DFT results

Formula; Symmetry; Theory; Density [g/cm³]; Energy above competing phases [meV/atom]; Cohesive energy [eV/atom]; States at Fermi level [per eV per atom]
Sr7Pd24ZrO32; #204; r2SCAN; 7.87; 26; 4.58; 0.09